First-principles data

compound, space group, functional, result
monoclinic Bi2 Ge1 O5, Cm, r²SCAN, mean phonon frequency (Bi) 101 cm-1; mean phonon frequency (Ge) 284 cm-1; mean phonon frequency (O) 418 cm-1
trigonal Ba3 Co1 O9 Ta2, P-3m1, r2SCAN+U, mean phonon frequency (Ba) 110 cm-1; mean phonon frequency (Co) 195 cm-1; mean phonon frequency (Ta) 183 cm-1; mean phonon frequency (O) 401 cm-1
vacancy-ordered double perovskite Rb2TeCl6, Fm-3m, r2SCAN+rVV10, mean phonon frequency (Rb) 55 cm-1; mean phonon frequency (Te) 145 cm-1; mean phonon frequency (Cl) 138 cm-1
tetragonal ordered Ga0.5Al0.5Sb, P-4m2, r2SCAN+rVV10, mean phonon frequency (Ga) 162 cm-1; mean phonon frequency (Al) 282 cm-1; mean phonon frequency (Sb) 126 cm-1
orthorhombic Ag2 Ge1 Se1 Te2, Cmc2_1, r2SCAN+rVV10, mean phonon frequency 113 cm-1; Debye temperature of the mean phonon frequency 216 K; widest phonon gap 27 cm-1; zero point energy 21.0 meV/atom; isochoric specific heat at 298 K 0.233 J/(g K)
monoclinic Ba1 Ca1 O9 P2 V1, P2_1/c, r2SCAN+U, mean phonon frequency (Ba) 88 cm-1; mean phonon frequency (Ca) 215 cm-1; mean phonon frequency (V) 350 cm-1; mean phonon frequency (P) 637 cm-1; mean phonon frequency (O) 493 cm-1
α-Li2MnSnS4, -, r²SCAN, mean phonon frequency (Li) 321 cm-1; mean phonon frequency (Mn) 161 cm-1; mean phonon frequency (Sn) 145 cm-1; mean phonon frequency (S) 231 cm-1
trigonal ordered W0.5Mo0.5S2, P-3m1, r2SCAN+rVV10, mean phonon frequency (W) 177 cm-1; mean phonon frequency (Mo) 247 cm-1; mean phonon frequency (S) 330 cm-1
orthorhombic O5 P1 W1, P2_12_12_1, r2SCAN+U, mean phonon frequency (W) 194 cm-1; mean phonon frequency (P) 651 cm-1; mean phonon frequency (O) 496 cm-1
monoclinic Ca3 Cu1 O6 Rh1, C2/c, r²SCAN, mean phonon frequency 316 cm-1; Debye temperature of the mean phonon frequency 606 K; widest phonon gap 21 cm-1; zero point energy 58.8 meV/atom; isochoric specific heat at 298 K 0.580 J/(g K)
monoclinic K2MnF5·H2O, P2_1/m, r2SCAN+U, mean phonon frequency (K) 121 cm-1; mean phonon frequency (Mn) 307 cm-1; mean phonon frequency (O) 345 cm-1; mean phonon frequency (H) 1714 cm-1; mean phonon frequency (F) 264 cm-1
Cd2BeO3, Cmc21, r²SCAN, mean phonon frequency (Cd) 125 cm-1; mean phonon frequency (Be) 626 cm-1; mean phonon frequency (O) 431 cm-1
triclinic Al1 Cr1 Gd3 S7, P1, r²SCAN, mean phonon frequency (Gd) 98 cm-1; mean phonon frequency (Al) 340 cm-1; mean phonon frequency (Cr) 178 cm-1; mean phonon frequency (S) 239 cm-1
orthorhombic NaH2PO4·2H2O, P2_12_12_1, r²SCAN, mean phonon frequency (Na) 184 cm-1; mean phonon frequency (H) 1658 cm-1; mean phonon frequency (P) 627 cm-1; mean phonon frequency (O) 451 cm-1
tetragonal In2 Te3, I4_1md, r2SCAN+rVV10, mean phonon frequency (In) 116 cm-1; mean phonon frequency (Te) 95 cm-1
triclinic CuCdCl4·4H2O, P-1, r2SCAN+rVV10, mean phonon frequency (Cu) 170 cm-1; mean phonon frequency (Cd) 99 cm-1; mean phonon frequency (O) 421 cm-1; mean phonon frequency (H) 1667 cm-1; mean phonon frequency (Cl) 161 cm-1